Calculated properties

Q: What does optB88-vdW give for the In_Zr defect (15-fold site) in Mn5Si3-type Zr5Si3 (P6_3/mcm) (1 in 20)?
A: The density of states N(E) averaged over approximately E_F ± 0.4 eV is 0.566 states/eV per atom.

Q: What does BEEF-vdW give for the Sc_Sr defect in infinite-layer SrCuO2 (1 in 8)?
A: The density of states N(E) averaged over approximately E_F ± 0.4 eV is 0.178 states/eV per atom.

Task: estimate the MS-B86bl result for the V_Ir^{×} defect (site 1 of 2) in cubic Ti6Ir7Al16 (Fm-3m) (29-atom cell).
Answer: density of states N(E) averaged over approximately E_F ± 0.4 eV 0.458 states/eV per atom

Q: What does MVS give for tetragonal YRh4Si2 (P4_2/mnm)?
A: The density of states N(E) averaged over approximately E_F ± 0.4 eV is 0.631 states/eV per atom.

Q: What does r²SCAN+SOC give for a vanadium-for-tungsten substitution in tetragonal TaW2 (I4/mmm) (1 in 18)?
A: The density of states N(E) averaged over approximately E_F ± 0.4 eV is 0.523 states/eV per atom.

Q: What does r2SCAN give for the V_Ta^{×} defect (site 2 of 3) in monoclinic Ta6Nb2CN3 (P2/m) (24-atom cell)?
A: The density of states N(E) averaged over approximately E_F ± 0.4 eV is 0.398 states/eV per atom.

Q: What does r2SCAN give for Ca2Rh4Sn3Sb (C222)?
A: The density of states N(E) averaged over approximately E_F ± 0.4 eV is 0.479 states/eV per atom.

Task: estimate the PBEsol result for a neutral Ir-on-Al antisite (next to 3 Al and 3 Ir) in Ca2Ir2Al3 (C2/m) (28-atom cell).
Answer: density of states N(E) averaged over approximately E_F ± 0.4 eV 0.519 states/eV per atom

Task: estimate the HSE06 result for a neutral Al-on-Zn antisite (12-fold site) in Au2Zn2Al (P2/c) (30-atom cell).
Answer: density of states N(E) averaged over approximately E_F ± 0.4 eV 0.238 states/eV per atom

Q: What does LDA give for MgCo2P2 (Fmmm)?
A: The density of states N(E) averaged over approximately E_F ± 0.4 eV is 0.538 states/eV per atom.

Task: estimate the r2SCAN result for the Pb_Sn defect in monoclinic Ba2Ir2BSn2 (C2/m) (1 in 8).
Answer: density of states N(E) averaged over approximately E_F ± 0.4 eV 0.382 states/eV per atom

Task: estimate the GAM result for the V_Ba^{×} defect in tetragonal BaNi2SnSb (P4/nmm) (30-atom cell).
Answer: density of states N(E) averaged over approximately E_F ± 0.4 eV 0.725 states/eV per atom